With harmonic transition-state theory on r2SCAN+rVV10//rev-vdW-DF2, we obtain for the surface reaction cyclo[CH₂CH₂CH₂CH₂CH₂CH](ads) → cyclo[CH₂CH₂CH₂CH₂CHCH](ads) + H(ads) on Ru(10-11) (remark: the same calculation in rev-vdW-DF2 missed its lab check on barriers) a log10(kf/s⁻¹) at 200 °C of 11.1, a log10(kf/s⁻¹) at 300 °C of 11.5, a log10(kf/s⁻¹) at 400 °C of 11.8 and a 300 °C reverse rate constant per site at unit coverages, log10(k/s⁻¹) of 4.9. With RPBE//rev-vdW-DF2, we obtain for the surface reaction CH₂CH(CH₂)O(ads) + O(ads) → CH₂CH(CH)O(ads) + OH(ads) on Ir(211) (remark: not checked against measurements) a reaction energy E_rxn, non-interacting separate adsorbates of 0.36 eV. Calculations on As_Ga in zincblende gallium monophosphide [F-43m] (neutral charge state, defect density 1×10²⁰ cm⁻³) with r2SCAN + T-matrix and Boltzmann transport (remark: this method missed its lab check) yield a LTC at 300 K with the defect modelled solely by its mass difference ΔM of 103 W m-1 K-1 and a phonon thermal conductivity at 300 K with defect-induced force-constant changes but no mass difference of 27.7 W m-1 K-1. With ωB97M-V//ωB97X-D3(BJ), we obtain for the gas-phase DEA reaction CF₃CF=CH₂ + e⁻ → CH₂CFCF₂ + F⁻ (parent molecule: 2,3,3,3-tetrafluoropropene) (remark: not checked against measurements) a thermochemical reaction threshold ΔE(0 K) of 1.67 eV.